otherwise H-saturated Si(111) surface, band of the bend of SiH bonded to three Si (4 modes per cell) at the reacting site before the step SiH2Cl2(g) → SiHCl2* + H* (at two neighbouring top atoms (bare Si and bare Si)), 1.2 nm² cell by rev-vdW-DF2 → harmonic wavenumber (intensity-weighted mean) 603 cm-1
alpha-cristobalite SiO$_2$ (101) surface carrying 4.9 × 10¹⁴ single silanols/cm², band of the Si-O stretch of OH bonded to Si (mixed with the motion of the slab's own bonds; the lower in wavenumber of 2 such; one mode per cell) at the reacting site after the step O-H* + Hf(MeCp)2Me(OMe) → O-Hf(MeCp)2(OMe)* + CH4, 1.6 nm² cell by r²SCAN+rVV10 (remark: such values missed their lab check in r2SCAN+rVV10; the product may have lower forms) → harmonic wavenumber 941 cm-1, harmonic wavenumber with D in place of H 938 cm-1